Compound  Space group  System  Theory  Result
Au1 Cu1 Ni1 Zn1  F-43m, cubic  -  GGA-PBE  density of states within about 0.2 eV of the Fermi level 0.441 states/eV per atom; mean Fermi velocity 7.521 10⁵ m/s
PtPdFe2  Pmmm  -  GGA-PBE  density of states within about 0.2 eV of the Fermi level 0.678 states/eV per atom; mean Fermi velocity 4.264 10⁵ m/s; spin polarisation near the Fermi level -50.08 %; largest spin moment on one atom 2.955 μB
Cs2 F6 Ni1 Tl1  Fm-3m, cubic  -  LDA  density of states within about 0.2 eV of the Fermi level 0.299 states/eV per atom; spin polarisation near the Fermi level 97.60 %; largest spin moment on one atom 0.876 μB
α-MoSi2  I4/mmm, tetragonal  ε_[110] = -0.8%, uniaxial  rSCAN  density of states within about 0.2 eV of the Fermi level 0.073 states/eV per atom
PbSi3  P-4m2  on the lattice of SnSi3  GGA-PBEsol  density of states within about 0.2 eV of the Fermi level 0.066 states/eV per atom
C1 Mo1 N1 Ti2 W1  Imm2, orthorhombic  -  LDA  density of states within about 0.2 eV of the Fermi level 0.820 states/eV per atom
H5 Ti4  P-42m, tetragonal  -  LDA  density of states within about 0.2 eV of the Fermi level 0.550 states/eV per atom
SrYCo4C4  F222  -  GGA-PBE  density of states within about 0.2 eV of the Fermi level 0.679 states/eV per atom